First-principles data

| formula | space group | case | method | remark | result |
|---|---|---|---|---|---|
| Hf5Zr3S4 | Cm | - | r2SCAN+SOC | - | mean density of states in a window of roughly ±0.4 eV centred on E_F 0.316 states/eV per atom |
| monoclinic Y2MoWO8 | #5 | - | r2SCAN | - | mean density of states in a window of roughly ±0.4 eV centred on E_F 0.223 states/eV per atom; maximum zone-centre phonon frequency ω_max of the modelled cell 825.8 1/cm |
| Fe2Pd3Zn | P4/mmm | - | PBEsol+SOC | - | mean density of states in a window of roughly ±0.4 eV centred on E_F 0.664 states/eV per atom; largest single-site spin moment (m_max) 2.995 Bohr magnetons; highest atom-resolved orbital moment m_L in absolute value 0.076 Bohr magnetons |
| monoclinic Hf2SnSe5Te | #8 | - | LDA | - | mean density of states in a window of roughly ±0.4 eV centred on E_F 0.229 states/eV per atom |
| tetragonal Zr4Al | #87 | - | LDA | - | mean density of states in a window of roughly ±0.4 eV centred on E_F 1.175 states/eV per atom |
| tetragonal Y2CoPtC | #123 | - | PBEsol | - | mean density of states in a window of roughly ±0.4 eV centred on E_F 0.487 states/eV per atom |
| RbSi2N2I3 | Pmmn | - | HLE17 | doubtful | mean density of states in a window of roughly ±0.4 eV centred on E_F 0.235 states/eV per atom |
| orthorhombic SrZn2GeSi | #42 | - | r2SCAN | - | mean density of states in a window of roughly ±0.4 eV centred on E_F 0.174 states/eV per atom |
| triclinic SiGe2P3 | #2 | - | rVV10 | - | mean density of states in a window of roughly ±0.4 eV centred on E_F 0.068 states/eV per atom; shear modulus (VRH average) 28.07 GPa; isotropic Young's modulus in the Voigt–Reuss–Hill (VRH) scheme 68.51 GPa; maximum zone-centre phonon frequency ω_max of the modelled cell 452.8 1/cm; energy relative to the composition-weighted average of SiP and GeP in their R-3m forms 3.496 meV per atom; ν_H 0.220 |
| monoclinic Pd4Ge | #10 | - | PBEsol | - | mean density of states in a window of roughly ±0.4 eV centred on E_F 0.513 states/eV per atom; maximum zone-centre phonon frequency ω_max of the modelled cell 269.8 1/cm |
| tetragonal MnRh2Al3 | #123 | - | LDA | - | mean density of states in a window of roughly ±0.4 eV centred on E_F 0.436 states/eV per atom; degree of spin polarisation around E_F -21.86 %; largest single-site spin moment (m_max) 2.051 Bohr magnetons |
| tetragonal TaIn2 | #123 | - | LDA | - | mean density of states in a window of roughly ±0.4 eV centred on E_F 0.412 states/eV per atom |
| rhombohedral ZrSc3Mo6Cr2 | #160 | - | LDA | - | mean density of states in a window of roughly ±0.4 eV centred on E_F 1.027 states/eV per atom |
| Ta2TiSi3C6 | P3m1 | +2.4% shear strain between [0001] and [11-20] | r2SCAN | - | mean density of states in a window of roughly ±0.4 eV centred on E_F 0.289 states/eV per atom; E_strained − E_unstrained 1.215 meV per atom; shear stress 1.359 GPa |
| hexagonal HfZrNbN3 | #186 | - | optB88-vdW | - | mean density of states in a window of roughly ±0.4 eV centred on E_F 0.243 states/eV per atom |
| orthorhombic MoWNb2S4Se4 | #25 | - | HSE06+D3(BJ) | - | mean density of states in a window of roughly ±0.4 eV centred on E_F 0.333 states/eV per atom |